First-principles data

According to LDA, a (100) slab of BaCuTeF in P4/nmm (4.3 Å film) has an E_surf of 0.52 J/m^2.

At the PBEsol level, Zr3C in P6_322 shows an E_f of -0.41 eV atom⁻¹.

According to HSE06@PBE, a (100) slab of ordered Sn0.25Si0.75 in Pmn2_1 (6.0 Å film, hydrogen-capped) has a computed minimum vertical band gap of 2.036 eV.

At the PBE level, Ag_Cu in L21 LuCu2In (12.5% Ag) shows a DOS within ~0.4 eV of E_F of 0.365 states/eV per atom.